Compound & Case & Theory & Remark & Result \\
\hline
the reaction AlH2(Me-amd)* → AlH(Me-amd)* + H* on Ir(111) & Me-amd: N,N'-dimethylacetamidinate & rev-vdW-DF2 & this method missed its lab check; a bond is so stretched that an adsorbate may be little more than its pieces & barrier height from the adsorbed reactant to the transition state 0.10 eV \\
MoO2Br2* → MoO2Br* + Br* on Mo(110) precovered with 3.6 C2H5/nm² & cell cross-section 1.12 nm^2 & r2SCAN+rVV10//rev-vdW-DF2 & the same calculation in rev-vdW-DF2 missed its lab check on clean surfaces' barriers; the layer rearranges into a higher form than its reference, and a lower one may exist; the barrier may be too high, as the path starts above the reactants' lowest state; the saddle has no imaginary mode on a rigid slab & barrier height from the adsorbed reactant to the transition state 0.78 eV \\
loss of one O atom from adsorbed CF3C(O)2CC(CF3)O to the Rh(211) surface, leaving CF3C(O)CC(CF3)O* and O* & - & r2SCAN+rVV10//rev-vdW-DF2 & the same calculation in rev-vdW-DF2 missed its lab check; the slab's lower magnetic state isn't used & barrier height from the adsorbed reactant to the transition state 0.49 eV \\
the reaction CH3CHCHCH2* → CH2CHCHCH2* + H* on Ru(10-11) & - & RPBE//rev-vdW-DF2 & - & barrier height from the adsorbed reactant to the transition state 0.44 eV \\
the reaction AlH(CH3)2F* → AlH(CH3)F* + CH3* on Al-terminated RuAl(100) & - & rev-vdW-DF2 & this method missed its lab check; an earlier saddle may be higher & barrier height from the adsorbed reactant to the transition state 0.62 eV \\
the reaction CH3O* → HCHO* + H* on Mo/Si-terminated tetragonal MoSi2(110) & - & optB88-vdW//rev-vdW-DF2 & the same calculation in rev-vdW-DF2 missed its lab check & barrier height from the adsorbed reactant to the transition state 1.11 eV \\
the reaction CH3NC* → CH2NC* + H* on Si-terminated Mo5Si3(110) & - & rev-vdW-DF2 & this method missed its lab check & barrier height from the adsorbed reactant to the transition state 0.86 eV \\
decomposition of adsorbed CoO(Me-amd) to adsorbed Co(Me-amd) and adsorbed O on cobalt (0001) & Me-amd: N,N'-dimethylacetamidinate & optB88-vdW//rev-vdW-DF2 & the same calculation in rev-vdW-DF2 missed its lab check & barrier height from the adsorbed reactant to the transition state 0.99 eV \\
decomposition of adsorbed Al(CH2CHCH2)(CH3)2 to adsorbed Al(CH2CHCH2)(CH3) and adsorbed CH3 on Al/Ni-terminated NiAl(110) & - & RPBE//rev-vdW-DF2 & - & barrier height from the adsorbed reactant to the transition state 0.49 eV; transition-state energy relative to the gas-phase reactant 0.51 eV \\
the reaction CH3CH2C* → CH3CHC* + H* on Pt(111) & - & optB88-vdW//rev-vdW-DF2 & the same calculation in rev-vdW-DF2 missed its lab check & barrier height from the adsorbed reactant to the transition state 1.08 eV \\
Zr(CH2)(CH3)* dissociation to Zr(CH3)* and CH2* on the Si termination of ZrSi2(021) (c < a < b setting) & - & RPBE//rev-vdW-DF2 & the barrier may be too low, as DFT didn't follow the whole path & barrier height from the adsorbed reactant to the transition state 1.00 eV \\
the reaction CH3NH* → CH3* + NH* on Ni/Si-terminated NiSi(111) & - & r2SCAN+rVV10//rev-vdW-DF2 & the same calculation in rev-vdW-DF2 missed its lab check & barrier height from the adsorbed reactant to the transition state 2.11 eV \\